[PET-OMAD-S+D3(BJ) (machine-learned potential)] Mo2SSe2Te [P3m1], at 6 GPa (remark: without LO-TO splitting): highest Γ-point phonon frequency = 441 cm-1
[PBE+U] Bi3Mn2FeO9 [C2/m]: atomic volume = 13 Å³ per atom
[LAK] ZrMoC2 [R-3m], -3.6% uniaxial strain along [0001]: density of states within about 0.2 eV of the Fermi energy = 0.325 states/eV per atom, mean Fermi velocity ⟨v_F⟩ = 5.114 10⁵ m/s
[GGA-PBE] rutile ZnF2 [P42/mnm]: lowest zone-centre optic mode frequency (negative when imaginary) = 64.47 cm-1
[GGA-PBEsol] rhombohedral MgZn₄S₄Se [R3m], uniaxial strain ∥ [0001]: +3%: atomic volume = 21 Å³ per atom
[LDA] trigonal NbMoSe₂S₂ [P3m1], P3m1-type order, 10% pairs of dissimilar atoms: density of states within about 0.4 eV of the Fermi energy = 0.380 states/eV per atom, energy measured from that of the P3m1 ordering with an unlike-pair fraction of 40% = 2.998 meV atom⁻¹
[PET-MAD-S 1.6 (machine-learned potential)] orthorhombic Na₃ScAs₂ [Cmmm], under 2 GPa (remark: doubtful: it relaxed to a cell whose proportions differ from the given one's by over 8%): atomic volume = 28 Å³ per atom
[GGA-PBE] antifluorite K₂PtBr₆, under 2 GPa (remark: doubtful): orientationally averaged effective hole mass (harmonic average) = 0.997 m₀
[MACE-MPA-0 (machine-learned potential)] fluorite-type SnO₂: ΔE relative to P6222 = -171.5 meV atom⁻¹
[LDA] InAl4As4Sb [Imm2]: distance from Al to its farthest first-shell neighbor = 2.610 Å
[r²SCAN] KLaH2 [P-3m1]: mean Fermi velocity ⟨v_F⟩ = 2.816 10⁵ m/s
[GGA-PBEsol] vacancy-ordered double perovskite Cs₂SnCl₆ [Fm3̄m], biaxially strained by -1.5% in the (001) plane: strain-induced change in total energy = 0.891 meV atom⁻¹, average in-plane stress (σ_xx + σ_yy)/2 (tensile > 0) = -0.302 GPa
[r²SCAN] monoclinic Cd₄CuGaO₆ [P2/m] (remark: doubtful): density of states within about 0.4 eV of the Fermi energy = 0.123 states/eV per atom
[GGA-PBE] NdRh2As2 [P4/nmm]: atomic volume = 19 Å³ per atom
[LDA] TlI, sheet (remark: without LO-TO splitting): highest Γ-point phonon frequency = 93 cm-1
[GGA-PBE] rhombohedral Sc₂AlGaO₆ [R3̄], under 15 GPa: electron effective mass m* = 2.62 m₀